Computed values

Q: What does DFT-r2SCAN give for Ru2TiSi (Fm-3m)?
A: The volume per atom is 13.2 Å³/atom.

Q: What does LAK give for Mg12Be12Al3Si22P47 (P1) (no spin)?
A: The volume per atom is 19.1 Å³/atom.

Q: What does DFT-r2SCAN give for Ta2Zr3N6 (R-3m, #166)?
A: The volume per atom is 12.2 Å³/atom.

Task: estimate the r2SCAN+rVV10 result for BiZn2O6H3 (P21/m, #11).
Answer: volume per atom 10.2 Å³/atom